Calculated properties

When a surface Y atom (bonded to 5 O, and to Cl of the adsorbate; 1.5 Å below the adsorbate-free surface's top heavy atom) beside reacted SiMe3Cl (split into C3H9Si (on O) and Cl (on Y)) on bixbyite-phase Y2O3 (111) surface after fluorination (3.1 × 10¹⁴ bridging F atoms/cm²) (θ = 0.52 nm⁻²) is calculated with r2SCAN on r2SCAN+rVV10 geometries (remark: other products may be lower), the Bader charge of Y (ground state) is 2.19 e and the Bader charge of Y (with the core hole, counting its charge) is 2.49 e.